GaAlBi2 [P3m1] | r2SCAN+D4 | calculated band-gap energy 0.00 eV
MoSTe [P63mc] | GGA-PBEsol | calculated band-gap energy 0.32 eV